First-principles data

With r2SCAN+rVV10, we obtain for an O atom (bonded to C and Ti) of intact adsorbed Ti(OMe)4 on clean CoSi2(111) with the surface stacking sequence Si/Co/Si (adsorption density 0.91 nm⁻²) a d(O–C) of 1.39 angstrom, a d(O–Ti) of 1.83 angstrom and a vertical distance above the highest heavy atom of the adsorbate-free surface of 3.6 angstrom.
Calculations on an O atom (in CHO2; bonded to C, and to Y of the surface) of reacted HCOOH (split into CHO2 (on Y) and H (on O)) on adsorbate-free Y2O3(111) in the bixbyite structure (adsorption density 0.52 nm⁻²) with r2SCAN+rVV10 (remark: other products may be lower) yield a d(O–C) of 1.24 angstrom, a d(O–Y_surf) of 2.39 angstrom and a vertical distance above the highest heavy atom of the adsorbate-free surface of 1.1 angstrom.